First-principles data

## beta-MgPd3 (Pm-3m, no. 221), (111) slab
RPBE results
ΔE_H (RPBE): -0.409 eV
RPBE Ead(CO): -1.61 eV
difference in adsorption energy (H minus CO) calculated with the RPBE functional: 1.20 eV

## Heusler Co2ZrSn (Fm-3m, no. 225), (110) slab
RPBE results
ΔE_H (RPBE): -0.72 eV
ΔE_Cl (RPBE): -1.94 eV
DFT-RPBE ΔΔE_ads(H − Cl): 1.22 eV

## Cu2ZnGeTe3S (Cm, no. 8), (010) slab
RPBE results
ΔE_H (RPBE): 0.52 eV

## ZrNiIr (Imma, no. 74), (101) slab, slab: large
RPBE results
ΔE_H (RPBE): -0.923 eV

## Cd3Te2Se (Cc, no. 9), (010) slab
RPBE results
remark: relaxed again to a volume 10% larger than its try's
ΔE_H (RPBE): 1.34 eV

## pyrite-type RhTe2, (100) slab
RPBE results
ΔE_H (RPBE): -0.04 eV
RPBE Ead(OH): 0.84 eV
difference in adsorption energy (H minus OH) calculated with the RPBE functional: -0.88 eV

## jacobsite (MnFe2O4), (100) slab
RPBE results
ΔE_H (RPBE): -0.90 eV

## Pd13Te3 (Fd-3m), (110) surface
RPBE results
ΔE_H (RPBE): -0.47 eV
RPBE Ead(CO): -1.541 eV
difference in adsorption energy (H minus CO) calculated with the RPBE functional: 1.07 eV

## Mn8Ge (Fmmm, no. 69), (010) slab
RPBE results
remark: relaxed again into space group I4/mmm, with a volume 17% smaller than its try's
ΔE_H (RPBE): -0.57 eV
RPBE Ead(OH): -1.02 eV
difference in adsorption energy (H minus OH) calculated with the RPBE functional: 0.45 eV

## MgNi3B2 (P6422), (10-10) surface
RPBE results
ΔE_H (RPBE): -0.81 eV

## La4Ni3RuSi4 (Pmm2, no. 25), (112) slab, slab: large
RPBE results
ΔE_H (RPBE): -0.52 eV
RPBE Ead(CO): -1.95 eV
difference in adsorption energy (H minus CO) calculated with the RPBE functional: 1.43 eV

## rhodarsenide (Rh2As), (210) slab
RPBE results
ΔE_H (RPBE): -0.55 eV
RPBE Ead(CH3): 0.78 eV
difference in adsorption energy (H minus CH3) calculated with the RPBE functional: -1.33 eV

## Au2PbP2 (Cmcm, no. 63), (110) slab
RPBE results
ΔE_H (RPBE): -0.23 eV
ΔE_N (RPBE): 0.81 eV
DFT-RPBE ΔΔE_ads(H − N): -1.043 eV

## TaGe (P213, no. 198), (110) slab
RPBE results
ΔE_H (RPBE): -0.73 eV

## MnCoGa (P3m1, no. 156), (11-20) slab, slab: large
RPBE results
ΔE_H (RPBE): -0.50 eV
ΔE_N (RPBE): -0.37 eV
DFT-RPBE ΔΔE_ads(H − N): -0.129 eV

## Ti5Cu3 (P4/mmm, no. 123), (001) slab
RPBE results
ΔE_H (RPBE): -0.57 eV